formula & space group & system & theory & result \\
\hline
hexagonal RbMo3Te3 & P63/m, hexagonal & - & PBEsol, harmonic & lowest optical phonon at Γ (negative if imaginary) by PBEsol 37 cm⁻¹; highest phonon at Γ without the LO shift by PBEsol 272 cm⁻¹; lowest phonon among the waves that double the cell (negative if imaginary) by PBEsol 18 cm⁻¹; most imaginary phonon (negative, or 0 if there is none) by PBEsol 0 cm⁻¹; top of the phonon spectrum by PBEsol 282 cm⁻¹; mean phonon frequency by PBEsol 145 cm⁻¹ \\
Cs2Pt3Se4 & Fmmm & element: Cs & PBEsol, harmonic & lowest optical phonon at Γ (negative if imaginary) by PBEsol 44 cm⁻¹; highest phonon at Γ without the LO shift by PBEsol 238 cm⁻¹; lowest phonon among the waves that double the cell (negative if imaginary) by PBEsol 13 cm⁻¹; most imaginary phonon (negative, or 0 if there is none) by PBEsol 0 cm⁻¹; top of the phonon spectrum by PBEsol 238 cm⁻¹; mean phonon frequency by PBEsol 121 cm⁻¹ \\
tetragonal BiZnO2I & P4mm, tetragonal & - & PBEsol, harmonic & lowest optical phonon at Γ (negative if imaginary) by PBEsol 62 cm⁻¹; highest phonon at Γ without the LO shift by PBEsol 454 cm⁻¹; lowest phonon among the waves that double the cell (negative if imaginary) by PBEsol 20 cm⁻¹; most imaginary phonon (negative, or 0 if there is none) by PBEsol 0 cm⁻¹; top of the phonon spectrum by PBEsol 522 cm⁻¹; mean phonon frequency by PBEsol 216 cm⁻¹ \\
cubic Ra2HgWO6 & Fm-3m, cubic & - & PBEsol, harmonic & lowest optical phonon at Γ (negative if imaginary) by PBEsol -73 cm⁻¹; highest phonon at Γ without the LO shift by PBEsol 805 cm⁻¹; lowest phonon among the waves that double the cell (negative if imaginary) by PBEsol -34 cm⁻¹; most imaginary phonon (negative, or 0 if there is none) by PBEsol -73 cm⁻¹; top of the phonon spectrum by PBEsol 805 cm⁻¹; frequency of the octahedra's tilt (negative if imaginary) by PBEsol -73 cm⁻¹ \\
CaAc2P2 & P4/nmm & - & PBEsol, harmonic & lowest optical phonon at Γ (negative if imaginary) by PBEsol 17 cm⁻¹; highest phonon at Γ without the LO shift by PBEsol 257 cm⁻¹; lowest phonon among the waves that double the cell (negative if imaginary) by PBEsol 8 cm⁻¹; most imaginary phonon (negative, or 0 if there is none) by PBEsol 0 cm⁻¹; top of the phonon spectrum by PBEsol 262 cm⁻¹; mean phonon frequency by PBEsol 139 cm⁻¹ \\
hexagonal LaIr3Ge2 & P6/mmm, hexagonal & element: La & PBEsol, harmonic & lowest optical phonon at Γ (negative if imaginary) by PBEsol 48 cm⁻¹; highest phonon at Γ without the LO shift by PBEsol 272 cm⁻¹; lowest phonon among the waves that double the cell (negative if imaginary) by PBEsol -26 cm⁻¹; most imaginary phonon (negative, or 0 if there is none) by PBEsol -26 cm⁻¹; top of the phonon spectrum by PBEsol 302 cm⁻¹ \\
tetragonal thorium nitride chloride (ThNCl) & P4/nmm, tetragonal & element: Th & PBEsol, harmonic & lowest optical phonon at Γ (negative if imaginary) by PBEsol 96 cm⁻¹; highest phonon at Γ without the LO shift by PBEsol 566 cm⁻¹; lowest phonon among the waves that double the cell (negative if imaginary) by PBEsol 30 cm⁻¹; most imaginary phonon (negative, or 0 if there is none) by PBEsol 0 cm⁻¹; top of the phonon spectrum by PBEsol 667 cm⁻¹; mean phonon frequency by PBEsol 254 cm⁻¹ \\
Sr2Sn & Fm-3m & - & PBEsol, harmonic & lowest optical phonon at Γ (negative if imaginary) by PBEsol 107 cm⁻¹; highest phonon at Γ without the LO shift by PBEsol 112 cm⁻¹; lowest phonon among the waves that double the cell (negative if imaginary) by PBEsol 49 cm⁻¹; most imaginary phonon (negative, or 0 if there is none) by PBEsol 0 cm⁻¹; top of the phonon spectrum by PBEsol 138 cm⁻¹; mean phonon frequency by PBEsol 90 cm⁻¹ \\